Calculations on ZrCu4ZnAl2 (R-3m) with r²SCAN yield a theoretical bandgap of 0.00 eV.
Calculations on NiAl5 (I4/mcm) with r²SCAN yield a real dielectric function ε1(633 nm) of -3.7 and an imaginary relative permittivity (2nk) at 633 nm of 39.
Calculations on Bi₆CoO₈(SO₄)₂ (C2, #5) with r2SCAN+U yield an effective hole mass along a direction tilted 6° from the c axis of 2.6 m_0 and a valence-band hole effective mass at an angle of 6° to the reciprocal axis a* of 14 m_0.
Calculations on BaFeSn₃ (I4mm, #107) with r²SCAN yield a plasma energy ħω_p of 1.91 eV, a vF,rms of 3.31 ×10⁵ m/s, a λ × ρ0 of 52.4 ×10⁻¹⁶ Ω m², a lowest plasma frequency ωp of 1.31 eV, a maximum plasma frequency of 2.14 eV and a product of resistivity and electron mean free path along the most favourable axis of 42.6 ×10⁻¹⁶ Ω m².
Calculations on RbAu₂Tl₂ (C2/m, #12) with r²SCAN yield an interband part of Im ε(ω) at a photon energy of 3 eV of 9.1 and an interband part of Im ε(ω) at a photon energy of 5 eV of 4.0.
Calculations on ScIrPdAl (F4̄3m, #216) with r²SCAN yield a n(Sc 3d) per atom summed over filled states of 1.8, a Sc 3d-band center vs. EF (occupied states) of -3.10 eV, a n(Ir 5d) per atom summed over filled states of 8.2, an Ir 5d-band center vs. EF (occupied states) of -3.00 eV, a n(Pd 4d) per atom summed over filled states of 9.3 and a Pd 4d-band center vs. EF (occupied states) of -3.91 eV.
Calculations on YBiO₄ (P2/c, #13) with r²SCAN yield an elastic constant C46 of -7.0 GPa.
With r²SCAN, we obtain for YZn₁₁Ge (C2/m, #12) an elastic constant C11 of 113 GPa, an elastic constant C12 of 59.6 GPa, an elastic constant C13 of 63.4 GPa, an elastic constant C22 of 153 GPa, an elastic constant C23 of 62.7 GPa and an elastic constant C33 of 152 GPa.